DFT results

## cubic ScN
PET-OMat-S (machine-learned potential) results
arithmetic mean of the Voigt and Reuss shear moduli: 152.5 GPa
Young's modulus (Voigt–Reuss–Hill average): 363.3 GPa
single-crystal elastic constant C11: 379.3 GPa
single-crystal elastic constant C12: 104.4 GPa
single-crystal elastic constant C44: 163.5 GPa
VRH Poisson's ratio: 0.191

## cubic MnPtP in F$\bar{4}$3m
PET-OMat-S (machine-learned potential) results
arithmetic mean of the Voigt and Reuss shear moduli: 20.18 GPa
Young's modulus (Voigt–Reuss–Hill average): 57.36 GPa
single-crystal elastic constant C11: 139.8 GPa
single-crystal elastic constant C12: 112.7 GPa
single-crystal elastic constant C44: 26.29 GPa
VRH Poisson's ratio: 0.421

## cubic LiPd$_2$Mg in Fm$\bar{3}$m
PET-OMat-S (machine-learned potential) results
arithmetic mean of the Voigt and Reuss shear moduli: 35.10 GPa
Young's modulus (Voigt–Reuss–Hill average): 92.38 GPa
single-crystal elastic constant C11: 112.0 GPa
single-crystal elastic constant C12: 69.44 GPa
single-crystal elastic constant C44: 49.09 GPa
VRH Poisson's ratio: 0.316

## tetragonal Ga$_2$AlAs$_3$ in I$\bar{4}$m2
DFT (PBE) results
arithmetic mean of the Voigt and Reuss shear moduli: 40.37 GPa
Young's modulus (Voigt–Reuss–Hill average): 99.76 GPa
single-crystal elastic constant C11: 123.8 GPa
single-crystal elastic constant C12: 21.03 GPa
single-crystal elastic constant C13: 43.91 GPa

## trigonal PdCo$_2$Si$_6$ in P$\bar{3}$m1
SevenNet-0 (machine-learned potential) results
arithmetic mean of the Voigt and Reuss shear moduli: 20.16 GPa
Young's modulus (Voigt–Reuss–Hill average): 58.03 GPa
single-crystal elastic constant C11: 175.4 GPa
single-crystal elastic constant C12: 141.8 GPa
single-crystal elastic constant C13: 150.4 GPa
single-crystal elastic constant C33: 216.8 GPa

## trigonal VSi$_3$C$_4$ in P3m1
MACE-MPA-0 (machine-learned potential) results
arithmetic mean of the Voigt and Reuss shear moduli: 103.9 GPa
Young's modulus (Voigt–Reuss–Hill average): 265.1 GPa
single-crystal elastic constant C11: 363.5 GPa
single-crystal elastic constant C12: 124.3 GPa
single-crystal elastic constant C13: 103.9 GPa
single-crystal elastic constant C33: 383.1 GPa

## trigonal SnBi$_2$Sb$_2$Te$_7$ in P$\bar{3}$m1
PET-OMat-S+D3(BJ) (machine-learned potential) results
arithmetic mean of the Voigt and Reuss shear moduli: 17.45 GPa
Young's modulus (Voigt–Reuss–Hill average): 44.93 GPa
single-crystal elastic constant C11: 64.09 GPa
single-crystal elastic constant C12: 21.01 GPa
single-crystal elastic constant C13: 28.06 GPa
single-crystal elastic constant C33: 40.24 GPa

## tetragonal Rb$_2$Sn$_2$O$_5$ in P4/mmm
SevenNet-0 (machine-learned potential) results
arithmetic mean of the Voigt and Reuss shear moduli: 38.07 GPa
Young's modulus (Voigt–Reuss–Hill average): 97.88 GPa
single-crystal elastic constant C11: 149.5 GPa
single-crystal elastic constant C12: 109.6 GPa
single-crystal elastic constant C13: 31.31 GPa
single-crystal elastic constant C33: 95.36 GPa

## Hf3Nb2Al3 in P63/mcm
PET-OMAD-S (machine-learned potential) results
arithmetic mean of the Voigt and Reuss shear moduli: 50.92 GPa
Young's modulus (Voigt–Reuss–Hill average): 133.7 GPa
single-crystal elastic constant C11: 192.9 GPa
single-crystal elastic constant C12: 103.0 GPa
single-crystal elastic constant C13: 77.01 GPa
single-crystal elastic constant C33: 177.2 GPa

## rhombohedral PbSb$_2$O$_6$ in R3
SevenNet-l3i5 (machine-learned potential) results
arithmetic mean of the Voigt and Reuss shear moduli: 17.84 GPa
Young's modulus (Voigt–Reuss–Hill average): 45.84 GPa
single-crystal elastic constant C11: 78.64 GPa
single-crystal elastic constant C12: 45.68 GPa
single-crystal elastic constant C13: 19.83 GPa
single-crystal elastic constant C33: 34.67 GPa

## tetragonal ordered Cs$_{0.6}$Rb$_{0.4}$Br$_{0.4}$I$_{0.6}$ in I4/mmm
PET-OMAD-S (machine-learned potential) results
arithmetic mean of the Voigt and Reuss shear moduli: 4.65 GPa
Young's modulus (Voigt–Reuss–Hill average): 12.15 GPa
single-crystal elastic constant C11: 16.70 GPa
single-crystal elastic constant C12: 11.65 GPa
single-crystal elastic constant C13: 2.88 GPa
single-crystal elastic constant C33: 25.18 GPa

## trigonal Ti$_3$Nb$_3$Al$_2$C$_4$ in P$\bar{3}$m1
SevenNet-l3i5 (machine-learned potential) results
arithmetic mean of the Voigt and Reuss shear moduli: 87.44 GPa
Young's modulus (Voigt–Reuss–Hill average): 225.2 GPa
single-crystal elastic constant C11: 309.2 GPa
single-crystal elastic constant C12: 118.1 GPa
single-crystal elastic constant C13: 113.4 GPa
single-crystal elastic constant C33: 285.1 GPa